Task: estimate the r2SCAN ΔSCF result for an O atom (neighbours Ga at 1.91 Å (which has 5 O), In at 2.16 Å (5 O), In at 2.17 Å (5 O), In at 2.22 Å (6 O)) in amorphous InGaZnO4 (defect-free, quenched sample 4) (remark: not checked against measurements; a learned potential made the glass).
Answer: core-level O 1s binding-energy shift (relative to its element's mean in the defect-free film) 0.14 eV